formula & space group & case & theory & remark & defect formation energy [eV] \\
\hline
Ir2 Pt1 Rh1 & P4/mmm & neutral antisite Pt on the Ir sublattice, vs. pure elements, 32 atoms/cell & PBEsol & - & -0.12 \\
Co1 Cu2 Sc3 & Cmmm & neutral Sc vacancy (8-fold site), vs. pure elements, 24 atoms/cell & PBEsol & - & 1.80 \\
As2 In3 P1 & P3m1 & neutral In vacancy (site 3 of 6), vs. pure elements, 48 atoms/cell & HSE06 & doubtful: it includes the strain energy of another functional's geometry & 4.41 \\
Na4TiO4 & P-1 & neutral O vacancy (site 4 of 4), 36-atom cell, from the pure elements & MACE-MPA-0+D3(BJ) (machine-learned potential) & - & 6.20 \\
Au1 Ir2 Zn4 & Cmmm & neutral Ir vacancy, vs. pure elements, 28 atoms/cell & PBEsol & - & 1.15 \\
Au1 Ca2 Si3 Zn4 & P-4m2 & neutral Si vacancy (8-fold site), vs. pure elements, 30 atoms/cell & HSE06 & doubtful: it includes the strain energy of another functional's geometry & 1.19 \\
Ag3 Fr1 Rb2 Sb2 & R-3m & neutral Ar interstitial, vs. pure elements, 32 atoms/cell & r2SCAN+D4 & - & 2.09 \\
Ga3 Nb3 Sb3 Ti7 & P-62m & neutral antisite Ga on the Sb sublattice, vs. pure elements, 32 atoms/cell & PBEsol & - & 0.17 \\